DFT results

transition-state theory on HSE06-D3(BJ)//r2SCAN+rVV10 gives the reaction O-H* + HfCp(OMe)3 → O-Hf(OMe)3* + CpH (HfCp(OMe)3 = (cyclopentadienyl)trimethoxohafnium) at a full inhibitor layer of (dimethylamino)trimethylsilane (bound by SiMe3(NMe2) + H* → SiC3H9* + C2H7N; 2.5 per nm²), less one molecule per cell, on amorphous HfO2 surface with an OH density of 6.7 nm⁻² (1.19 nm² surface unit cell, gas-phase pressure of 10 Pa) (remark: not checked against measurements; one patch of a glass that a learned potential made; with estimated vibrations) an Arrhenius activation energy for reaction from the adsorbed state (250 °C) of 0.97 eV, a base-10 logarithm of the unimolecular rate constant from the adsorbed state in s⁻¹ at 250 °C of 2.7, a log10 of the rate constant of the reverse reaction in s⁻¹ at 250 °C of -2.7 and a log10 of the reactive sticking probability at 250 °C of -4.8.